crystal  symmetry  theory  largest lasting moment of a d shell in the paramagnet [μB]  largest instantaneous moment of a d shell [μB]  mass enhancement of the quasiparticles
ZnRuMg  Imma  PBEsol+DMFT  0.109  1.393  1.161
IrNi2  P-6m2  PBEsol+DMFT  0.335  1.051  1.761